Calculated properties

| crystal | system | theory | remark | net GPC (Al, 200 °C) [atoms/nm²] | net GPC (Cu, 200 °C) [atoms/nm²] |
|---|---|---|---|---|---|
| thermal ALD of CuAl on Al/Cu-terminated η2-CuAl(001) (axes b < c < a) from Cu(P(CH3)3)(acac), then Al(CH3)3, then H2 | doses: 10 Pa for 2 s then 100 Pa for 10 s then 100 Pa for 10 s, with 5 s purges, acac: acetylacetonate | a mean-field microkinetic model on RPBE//rev-vdW-DF2 (worse than guessing on published processes) | this model missed its lab check; growth from the precursor alone may be false; the model has no sink for the precursor's carbon, so any that stays limits growth; saturation is unsure, as dense layers rebuild the surface; no growth of CuAl, with solid Al2O3 favoured; that may be false, as this functional puts deposition too far uphill | 0.00 | 0.00 |